Computed values

When the aqueous cleavage of the Ti-O bond of Ti(OH)2F-OTi(OH)3 (a cluster model of TiO2) by HF with H3O⁺ (3 further explicit waters, etchant at 1 mol/L, its parts already together, a path on which the metal first binds the new group) is calculated with PBE0-D3(BJ)/SMD//B3LYP-D4 (remark: this method missed its lab check; includes the metal's uptake of water; the metal may hold too few waters; forms with a further bridge, which can be much lower, were left out), the reactant-complex free energy at 25 °C, referenced to the free reactants is -24.0 kJ/mol, the G_rel of the Ti–F bond-forming, H-transfer transition state TS1 (25 °C, zero at separated reactants) is 0.8 kJ/mol, the ΔG(INT) relative to isolated reactants (bond unbroken, new metal-bound group other than H₂O, T = 25 °C) is -62.8 kJ/mol, the G_rel(TS2) at 25 °C (Ti–O bond rupture, isolated reactants = 0) is -6.5 kJ/mol and the Gibbs free energy of the product complex relative to the separated reactants at 25 °C is -23.9 kJ/mol.
When F⁻ attack, with NH₄⁺, on the Si-Si bond of Si(OH)F-Si in water, at an edge site of a ten-atom Si cluster capped with H that models a Si(100) surface (3 more waters included explicitly, 1 mol dm⁻³ etchant with its components already associated, proceeds associatively) is calculated with r2SCAN-D4/SMD//B3LYP-D4 (remark: this method missed its lab check), the reactant-complex free energy at 25 °C, referenced to the free reactants is 10.3 kJ/mol, the Gibbs free energy of the first intermediate (adduct) relative to the separated reactants at 25 °C is 3.7 kJ/mol, the free energy of the second transition state (Si–Si bond breaking) with respect to the isolated reactants at 25 °C is 29.9 kJ/mol, the ΔG(IM2) relative to isolated reactants (bond cleaved, new group on central atom, T = 25 °C) is 17.4 kJ/mol, the TS3 free energy referenced to the free reactants (H transfer, 25 °C) is 10.5 kJ/mol and the Gibbs free energy of the product complex relative to the separated reactants at 25 °C is -71.9 kJ/mol.
We ran PBE0-D3(BJ)/SMD//B3LYP-D4 on wet H₃PO₄ etching of the Si–O bond in Si(CH₃)₂–O of the cyclic organosilicate low-k model Si(CH₃)₂O(SiH₂O)₂, aqueous (microsolvated by 3 additional H2O, c(etchant) = 1 mol/L, direct path without an adduct) (remark: this method missed its lab check) and found that its reactant-complex free energy at 25 °C, referenced to the free reactants is 27.2 kJ/mol, its ΔG‡ relative to separated reactants (Si-O forming, Si-O breaking, 3 H transfers, 25 °C) is 98.2 kJ/mol and its Gibbs free energy of the product complex relative to the separated reactants at 25 °C is -0.3 kJ/mol.
When the aqueous cleavage of the Si-O bond of the silicon oxynitride cluster model Si(NH₂)₂(OH)-OSiH₃ by F⁻ with NH₄⁺ (3 more waters included explicitly, 1 mol dm⁻³ etchant with its components already associated, proceeds associatively) is calculated with r2SCAN-D4/SMD//B3LYP-D4 (remark: this method missed its lab check), the reactant-complex free energy at 25 °C, referenced to the free reactants is 10.0 kJ/mol, the G_rel of the Si–O bond-forming, H-transfer transition state TS1 (25 °C, zero at separated reactants) is 55.1 kJ/mol, the Gibbs free energy of the first intermediate (adduct) relative to the separated reactants at 25 °C is -5.6 kJ/mol, the Gibbs free energy of the second transition state (H transfer) relative to the separated reactants at 25 °C is 14.8 kJ/mol, the second-intermediate free energy referenced to the free reactants (adduct, 25 °C) is -14.1 kJ/mol and the free energy of the Si–F bond-forming transition state TS3 relative to the isolated reactants at 25 °C is 20.5 kJ/mol.
We ran DLPNO-CCSD(T)/CBS//B3LYP-D4 plus ωB97M-V/SMD solvation on the antimony-doped silicon cluster model SiH₂(OH)–SbH₂ undergoing Si–Sb bond cleavage by NH₂O⁻ (aq) (3 additional explicit water molecules, 1 M etchant, associative mechanism) (remark: this method missed its lab check) and found that its reactant-complex free energy at 25 °C, referenced to the free reactants is -22.4 kJ/mol, its Gibbs free energy of the first transition state (Si-O bond formation) relative to the separated reactants at 25 °C is 18.2 kJ/mol, its Gibbs free energy of the first intermediate (adduct) relative to the separated reactants at 25 °C is -32.4 kJ/mol, its G_rel(TS2) at 25 °C (Si–Sb bond rupture, isolated reactants = 0) is -21.6 kJ/mol, its ΔG(IM2) relative to isolated reactants (bond cleaved, new group on central atom, T = 25 °C) is -48.2 kJ/mol and its TS3 free energy referenced to the free reactants (H transfer, 25 °C) is -17.6 kJ/mol.
We ran ωB97M-V/SMD//B3LYP-D4 on the aqueous cleavage of the Si-Si bond of Si(SiH3)F2-SiH3 (a cluster model of silicon) by OH⁻ (2 further explicit waters, etchant at 1 mol/L, associative path) (remark: this method missed its lab check) and found that its reactant-complex free energy at 25 °C, referenced to the free reactants is 35.2 kJ/mol, its Gibbs free energy of the first intermediate (adduct) relative to the separated reactants at 25 °C is -69.4 kJ/mol, its free energy of the second transition state (Si–Si bond breaking) with respect to the isolated reactants at 25 °C is -29.2 kJ/mol, its ΔG(IM2) relative to isolated reactants (bond cleaved, new group on central atom, T = 25 °C) is -38.8 kJ/mol, its TS3 free energy referenced to the free reactants (H transfer, 25 °C) is -37.4 kJ/mol and its Gibbs free energy of the product complex relative to the separated reactants at 25 °C is -183.8 kJ/mol.
When the aqueous cleavage of the Si-H bond of Si(OSiH3)2(SiH3)-H (a cluster model of silicon's native oxide) by water (helped by NH3) (3 further explicit waters, etchant at 1 mol/L, associative path) is calculated with PBE0-D3(BJ)/SMD//B3LYP-D4 (remark: this method missed its lab check), the reactant-complex free energy at 25 °C, referenced to the free reactants is 32.9 kJ/mol, the G_rel of the Si–O bond-forming, H-transfer transition state TS1 (25 °C, zero at separated reactants) is 44.8 kJ/mol, the ΔG of the adduct intermediate with respect to the separate reactants at 25 °C is 27.7 kJ/mol, the Gibbs free energy of TS2 (Si–H bond cleavage with H transfer) relative to the separated reactants at 25 °C is 54.4 kJ/mol and the Gibbs free energy of the product complex relative to the separated reactants at 25 °C is -75.7 kJ/mol.
We ran ωB97M-V/SMD//B3LYP-D4 on Si–N bond cleavage in Si(CH₃)(NH₂)₂-NHSiH₃ (SiCN cluster model) by HF with HCl in aqueous solution (3 more waters included explicitly, 1 mol dm⁻³ etchant with its components already associated, proceeds associatively) (remark: this method missed its lab check) and found that its reactant-complex free energy at 25 °C, referenced to the free reactants is -37.5 kJ/mol, its Gibbs free energy of the first transition state (Si-F bond formation) relative to the separated reactants at 25 °C is -26.7 kJ/mol, its Gibbs free energy of the first intermediate (adduct) relative to the separated reactants at 25 °C is -107.9 kJ/mol, its second-intermediate free energy referenced to the free reactants (adduct, 25 °C) is -49.9 kJ/mol, its relative Gibbs energy of intermediate 3 (adduct, 25 °C, separated reactants = 0) is -89.3 kJ/mol and its Gibbs free energy of the product complex relative to the separated reactants at 25 °C is -143.4 kJ/mol.